Calculations on CdPb3Sn2Se4Te2 (C2) with r2SCAN meta-GGA yield an avg. distance from Pb to its 6 NNs of 3.147 Å and an avg. distance from Cd to its 6 NNs of 2.982 Å.